Calculated properties

With LDA (VWN), we obtain for the (111) surface of Cu3Zn (Pm-3m) (8.4 Å film) (remark: doubtful: it includes the strain energy of another functional's geometry) a surface energy of 1.7 J/m².
Calculations on a (001) slab of IrGe4 (Ccce) (8.5 Å film) with DFT (PBEsol) yield a surface energy of 1.3 J/m².
With SOGGA, we obtain for a (100) slab of Nb6WPt (I4/mmm) (6.9 Å film) (remark: doubtful: it includes the strain energy of another functional's geometry) a surface energy of 2.7 J/m².
Calculations on the (11-20) surface of CsPtF6 (R-3m) (8.0 Å film) with DFT (PBEsol) yield a surface energy of 0.1 J/m².
Calculations on a (0001) slab of corundum-type gallium(III) oxide (9.0 Å film) with SevenNet-l3i5+D3(BJ) (machine-learned potential) yield a surface energy of 1.2 J/m².
With DFT (r2SCAN), we obtain for a (0001) slab of Mn2PtNi9 (P-3m1) (6.1 Å film) (remark: doubtful: it includes the strain energy of another functional's geometry) a surface energy of 2.2 J/m².
With BEEF-vdW, we obtain for a (001) slab of nickel trialuminide (NiAl3) (Pnma) (4.8 Å film) (remark: doubtful: it includes the strain energy of another functional's geometry) a surface energy of 1.3 J/m².
With SevenNet-0 (machine-learned potential), we obtain for the (110) surface of Sn3Se4 (C2/m) (3.8 Å film) a surface energy of 0.2 J/m².
With hybrid DFT (HSE06), we obtain for a (101) slab of dichromium boride (Cr2B) (I4/mcm) (11.4 Å film) (remark: doubtful: it includes the strain energy of another functional's geometry) a surface energy of 3.7 J/m².
Calculations on the (001) surface of TaRh2 (Cmcm) (5.8 Å film) with r2SCAN+SOC (remark: doubtful: it includes the strain energy of another functional's geometry) yield a surface energy of 2.7 J/m².
With HSEsol, we obtain for a (100) slab of Hf2CoGe2 (P4/mbm) (6.2 Å film) (remark: doubtful: it includes the strain energy of another functional's geometry) a surface energy of 2.1 J/m².
Calculations on the (010) surface of Sr2N2F (C2/c) (4.2 Å film) with PET-MAD-S 1.6 (machine-learned potential) yield a surface energy of 0.8 J/m².
With DFT (r2SCAN), we obtain for the (001) surface of CaAlF6 (Fm-3m) (12.1 Å film) a surface energy of 0.3 J/m².
With HISS+SOC, we obtain for a (100) slab of RbMgAgTe2 (I-4m2) (9.0 Å film) (remark: doubtful: it includes the strain energy of another functional's geometry) a surface energy of 0.3 J/m².
Calculations on a (100) slab of B2NP (Pmn21) (7.2 Å film) with hybrid DFT (HSE06) yield a surface energy of 0.2 J/m².
With MS1, we obtain for a (010) slab of bismuth niobate (BiNbO4) (C2/c) (11.2 Å film) (remark: doubtful: it includes the strain energy of another functional's geometry) a surface energy of 0.7 J/m².